First-principles data

We ran r²SCAN on r²SCAN+rVV10 geometries on a surface Rh atom (bonded to 9 Rh, and to C and Ni of the adsorbate; 0.2 Å above the adsorbate-free surface's top heavy atom; one of 2 alike) beside the adsorbed product of the step Ni(CO)4 → Ni(CO)3* + CO* on adsorbate-free Rh(111) (coverage 1.01 per nm²) (remark: the product may have lower forms) and found that its ground-state Bader charge of Rh is 0.01 e and its net Bader charge of the core-ionized rhodium atom, core-hole charge included is -0.10 e.
We ran r2SCAN meta-GGA on vacancy-mediated Rh diffusion in Au [Fm-3m] (on Au's site, paired with a vacancy of Au) and found that its Bader charge on Rh in the most stable configuration is 0.15 e, its local magnetic moment on Rh in the most stable configuration is 0 μB, its defect-induced volume change upon relaxation, lowest-energy state is -10.5 Å³ and its minimum Rh-Au distance in the ground state is 2.87 Å.
When Rh dissolved interstitially in a-SiCN:H with 21% H (charge +1, mean over cells' lowest sites) is calculated with r2SCAN meta-GGA (remark: the glass is a bond-switching model; the guest binds to a flaw of the glass in some cells), the QB(Rh) is -0.10 e and the total spin magnetic moment is 1 μB.
We ran r2SCAN meta-GGA on interstitial Rh in amorphous SrTiO3 (charge +1, mean over cells' lowest sites) (remark: a learned potential made the glass) and found that its QB(Rh) is 0.50 e and its total spin magnetic moment is 0.0 μB.